Computed values

Within rev-vdW-DF2//r²SCAN+rVV10, trisilylamine adsorbed on fluorinated monoclinic HfO2(-111), with 18.3 F per nm² (coverage 0.76 per nm², intact) (remark: not checked against measurements; the surface is metastable, as it has a lower form; a bond of the surface opens) is found to have an adsorption energy (negative if bound) of -0.56 eV.
Within r²SCAN+rVV10, H2 adsorbed on a β-Si3N4(0001) surface terminated with 6.0 OH nm⁻² and 6.0 NH nm⁻² (coverage 0.67 per nm², intact) (remark: not checked against measurements; the surface is metastable, as it has a lower form) is found to have an adsorption energy (negative if bound) of -0.07 eV.
SiI4 adsorption on Si(100)-2×1 with a single H on each atom of every dimer (coverage 0.85 per nm², intact) was studied in RPBE-D3//r²SCAN+rVV10 (remark: not checked against measurements), where its adsorption energy (negative if bound) equals -0.50 eV.
AlMe2Cl adsorbed on GaN(0001), with OH on three in four of the top Ga atoms and H2O on the rest (coverage 0.95 per nm², intact) was studied in HSE06-D3//r²SCAN+rVV10 (remark: not checked against measurements; the slab has an unscreened polarization field; counts from the monomer, though the vapour can be largely dimers; the surface is metastable, as it has a lower form), where its adsorption energy (negative if bound) equals -1.80 eV.
Within r²SCAN+rVV10//rev-vdW-DF2, Rh(acac)(CO)2 adsorbed on Rh(111) precovered with 10.2 O per nm² (1.57 nm² cell, acac: acetylacetonate) (remark: the same calculation in rev-vdW-DF2 missed its lab check on clean surfaces; the slab's lower magnetic state isn't used) is found to have an adsorption energy (negative if bound) of -1.39 eV.
Within HSE06-D3//r²SCAN+rVV10, Zr(NEtMe)4 adsorbed on Si0.5Ge0.5(100)-(2×1), with one H on each dimer atom (coverage 0.41 per nm², intact) (remark: not checked against measurements; one random arrangement of the alloy) is found to have an adsorption energy (negative if bound) of -0.93 eV.
Ti(OiPr)4 adsorbed on Mo(110), with half a layer of O in threefold hollows (2×1) (coverage 0.55 per nm², intact) was studied in vdW-DF2 (remark: not checked against measurements; at best metastable, as a reacted form is lower in r2SCAN+rVV10), where its adsorption energy (negative if bound) equals -1.65 eV.
Within vdW-DF2, HCOOH on 1 ML fcc-site H preadsorbed on Ru(0001) (coverage 0.99 per nm², intact) (remark: not checked against measurements) is found to have an adsorption energy (negative if bound) of -0.23 eV.
Within r²SCAN+rVV10, TaF5 on an a-Al2O3 surface with an OH density of 7.2 nm⁻² (coverage 0.90 per nm², intact) (remark: not checked against measurements; one small patch, and a learned potential made the glass; counts from the monomer, though the vapour can be largely dimers; the surface is metastable, as it has a lower form; a bond of the surface opens) is found to have an adsorption energy (negative if bound) of -2.53 eV.
CF3COOH adsorbate on a dried a-SiO2 slab with strained, exposed Si and 1.4 free OH groups/nm² (coverage 0.69 per nm², intact) was studied in rev-vdW-DF2//r²SCAN+rVV10 (remark: the same calculation in r2SCAN+rVV10 missed its lab check; one small patch, and a learned potential made the glass; the surface is metastable, as it has a lower form; at best metastable, as a reacted form is lower in r2SCAN+rVV10), where its adsorption energy (negative if bound) equals -0.90 eV.
Within r²SCAN+rVV10, BCl3 on the (111) face of fluorinated bixbyite Y2O3 with 3.1 bridging F/nm² (coverage 0.52 per nm², intact) (remark: not checked against measurements) is found to have an adsorption energy (negative if bound) of -3.06 eV.
CH2CF2(ads) on Ir(111) was studied in rev-vdW-DF2 (remark: this method missed its lab check), where its adsorption energy (negative if bound) equals -1.44 eV and its formation energy (against CH4(g), HF(g) and H2(g)) equals 2.29 eV.